Within HSE, an O vacancy with added H and F near the interface of amorphous HfO2 on amorphous InGaZnO4 (0.0 Å into the amorphous HfO2 from interface 1) (remark: one site in one model; shallow levels aren't counted) is found to have a stable charge across the gap of amorphous InGaZnO4 of 2 e.